r²SCAN run on Y6RhIn2 in P-62m, neutral indium self-interstitial (In_{i}), 27-atom cell, from the pure elements finished: formation energy = -0.01 eV
GGA-PBEsol run on ScRhAs(10-10) in P-62m, 22.7 Å film finished: γ_surf = 1.79 J m⁻²
r2SCAN+D3(BJ) run on P in Amm2, carbon at a substitutional site (CP) (site 4 of 4), 1 in 24 finished: a-axis length = 3.230 Å, unit-cell parameter b = 9.564 Å, unit-cell edge length c = 7.767 Å, mean dopant–neighbour distance over the 3 closest atoms = 1.787 Å, relative change in volume per atom = -5.510 %
GGA-PBEsol run on Mg3Y4Bi in R-3m, (10-10) surface, 7.7 Å film finished: γ_surf = 1.07 J m⁻²